ReCoNi$_4$ (P$\bar{6}$, No. 174) by r2SCAN meta-GGA => net magnetic moment μ 0.0 μB per atom
LiVMoO$_6$ (Cc, No. 9) by DFT (PBE) => enthalpy of formation -2.1 eV atom⁻¹